Calculated properties

Task: estimate the rVV10 result for a sheet of Mo2ReSe6 (Cm) (1 layer).
Answer: formation enthalpy -0.30 eV/atom

Q: What does SevenNet-l3i5 (machine-learned potential) give for neutral antisite Ir on the Ga sublattice (Ir<sub>Ga</sub>) (site 1 of 2) in tetragonal MgScIr<sub>4</sub>Ga<sub>2</sub> (P4/mmm) (32-atom host supercell, chemical potentials taken from the elemental phases)?
A: The formation energy E<sub>f</sub> is 1.92 eV.

Q: What does GW (G0W0 from r2SCAN) give for a (0 1 0) slab of orthorhombic silicon disulfide (Pna2<sub>1</sub>) (t<sub>film</sub> = 11.6 Å)?
A: The calculated minimum direct band gap is 5.024 eV.

Task: estimate the HSE06 result for a (0 1 0) slab of monoclinic PdTeSe (P2<sub>1</sub>/m) (t<sub>film</sub> = 11.7 Å).
Answer: density of states N(E) averaged over approximately E<sub>F</sub> ± 0.2 eV 0.339 states/eV per atom

Q: What does SCAN give for cubic ZrCuIn (F-43m) (remark: doubtful: the gap is so narrow that the bands may be crossed or inverted)?
A: The calculated band gap is 0.02 eV.

Q: What does r²SCAN give for cubic HfFeIrGa (F-43m)?
A: The a is 6.149 Å, the mass per unit volume is 14.18 g/cm^3, the mean nearest-neighbor separation is 2.663 Å and the closest atom–atom distance is 2.663 Å.

Task: estimate the r²SCAN result for orthorhombic RbCu<sub>2</sub>I<sub>3</sub> (Pnma).
Answer: calculated band gap 2.61 eV

Q: What does PBEsol give for the (010) surface of Ti3Nb (Amm2) (9.5 Å film)?
A: The E<sub>surf</sub> is 2.04 J/m^2.

Q: What does MACE-MPA-0 (machine-learned potential) give for tetragonal ThRh<sub>2</sub>B<sub>2</sub>C (I4/mmm)?
A: The formation enthalpy is -0.69 eV/atom.

Task: estimate the PET-OMat-S (machine-learned potential) result for a (1 0 0) slab of orthorhombic YCoGe<sub>2</sub> (Cmcm) (t<sub>film</sub> = 10.2 Å).
Answer: E<sub>surf</sub> 1.15 J/m^2

Task: estimate the r²SCAN result for a (11-20) slab of NiAs-type aluminum phosphide (t<sub>film</sub> = 10.7 Å).
Answer: mean nearest-neighbor separation 2.431 Å, film thickness (nucleus to nucleus) 9.632 Å and closest atom–atom distance 2.378 Å

Q: What does r²SCAN give for YAgIn5 (P4/mmm)?
A: The formation enthalpy is -0.29 eV/atom.

Q: What does PBEsol give for monoclinic Li<sub>4</sub>NbSnF<sub>12</sub> (C2/m)?
A: The V/N is 10.8 Å3/atom.

Q: What does vdW-DF2 give for a (11-20) slab of rhombohedral Sc<sub>2</sub>SiSe (R-3m) (t<sub>film</sub> = 5.7 Å)?
A: The density of states N(E) averaged over approximately E<sub>F</sub> ± 0.2 eV is 0.871 states/eV per atom.

Task: estimate the LDA result for a (0 0 1) slab of tetragonal Co<sub>2</sub>Cu<sub>2</sub>Al (I4/mmm) (t<sub>film</sub> = 14.2 Å).
Answer: calculated band gap 0.00 eV

Q: What does PET-MAD-S 1.6+D3(BJ) (machine-learned potential) give for tetragonal KAg<sub>2</sub>VO<sub>4</sub> (I-42m) (remark: doubtful: it relaxed to a cell whose proportions differ from the given one's by over 8%; without LO-TO splitting)?
A: The top zone-centre optical mode is 767 cm⁻¹.

Task: estimate the MACE-MPA-0 (machine-learned potential) result for tetragonal Nb<sub>2</sub>Ru (I4/mmm).
Answer: C<sub>44</sub> 57.18 GPa, isotropic Poisson ratio (VRH) 0.390, aggregate compressional wave velocity V<sub>P</sub> 5.593 km s⁻¹, transverse sound velocity v<sub>t</sub> of the polycrystalline aggregate 2.377 km s⁻¹ and θ<sub>D</sub> from elastic constants 313.6 K

Task: estimate the PBEsol result for a Te-on-Po substitution (Te<sub>Po</sub>) in tetragonal Rb<sub>2</sub>PoCl<sub>6</sub> (I4/m) (on 1 of 4 sublattice sites) (remark: doubtful: the cell isn't fully relaxed).
Answer: substitution energy 0.55 eV

Task: estimate the N12 result for BaAl2Te4 (P4/nbm) (remark: doubtful: it includes the strain energy of another functional's geometry).
Answer: formation enthalpy -0.79 eV/atom

Q: What does r2SCAN+rVV10 give for W6Se3S (Amm2)?
A: The density of states N(E) averaged over approximately E<sub>F</sub> ± 0.4 eV is 0.758 states/eV per atom.

Task: estimate the r2SCAN+SOC result for orthorhombic InGaNSb (Pmn2<sub>1</sub>).
Answer: V/N 21.2 Å3/atom

Q: What does HSE06 give for the neutral Si vacancy (V<sub>Si</sub>) (next to 3 Ge and 1 Si) in rhombohedral Sn<sub>4</sub>GeSi<sub>3</sub> (R3m) (calculated in a cell of 32 atoms) (remark: doubtful: the average over energy may be far from the value at the Fermi level itself, and can even change the other way)?
A: The density of states N(E) averaged over approximately E<sub>F</sub> ± 0.4 eV is 0.174 states/eV per atom.

Task: estimate the PBEsol+D3(BJ) result for a sheet of TeP2O6F2 (P-3) (1 layer) (remark: doubtful: it includes the strain energy of another functional's geometry).
Answer: formation enthalpy -1.98 eV/atom

Q: What does PBEsol give for a (0 0 1) slab of triclinic potassium tribromide (P-1) (t<sub>film</sub> = 21.0 Å)?
A: The mean nearest-neighbor separation is 2.733 Å, the film thickness (nucleus to nucleus) is 19.94 Å and the closest atom–atom distance is 2.525 Å.

Task: estimate the HSE06 result for a neutral Al vacancy (site 5 of 6) in Al<sub>6</sub>NiIrRu<sub>4</sub> (P4mm) (48-atom cell, from the pure elements) (remark: doubtful: it includes the strain energy of another functional's geometry).
Answer: formation energy E<sub>f</sub> 5.66 eV

Q: What does HSE06 give for an In-on-Mo substitution (In<sub>Mo</sub>) in hexagonal MoAl<sub>5</sub> (P6<sub>3</sub>22) (on 1 of 8 sublattice sites)?
A: The density of states N(E) averaged over approximately E<sub>F</sub> ± 0.4 eV is 0.231 states/eV per atom.

Q: What does LDA give for a (1 0 0) slab of orthorhombic HgZnTe<sub>2</sub> (Pmn2<sub>1</sub>) (t<sub>film</sub> = 6.6 Å) (remark: doubtful: it includes the strain energy of another functional's geometry)?
A: The E<sub>surf</sub> is 0.33 J/m^2.

Q: What does r²SCAN give for monoclinic Sn<sub>5</sub>Se<sub>7</sub> (C2/m) (remark: doubtful)?
A: The density of states N(E) averaged over approximately E<sub>F</sub> ± 0.4 eV is 0.230 states/eV per atom.

Task: estimate the r²SCAN result for hexagonal MgZr<sub>6</sub>Sn (P-6m2).
Answer: density of states N(E) averaged over approximately E<sub>F</sub> ± 0.4 eV 0.846 states/eV per atom

Q: What does r2SCAN+SOC give for monoclinic HfNb<sub>2</sub>Se<sub>6</sub> (C2/m)?
A: The density of states N(E) averaged over approximately E<sub>F</sub> ± 0.2 eV is 0.535 states/eV per atom.

Q: What does HSE06 give for a (0 1 0) slab of orthorhombic Sn<sub>2</sub>GeSi (Ama2) (d<sub>slab</sub> = 12.1 Å, hydrogen termination)?
A: The calculated band gap is 0.65 eV.

Q: What does r2SCAN+D3(BJ) give for LiIn2BiS2 (I-4m2)?
A: The density of states N(E) averaged over approximately E<sub>F</sub> ± 0.4 eV is 0.094 states/eV per atom.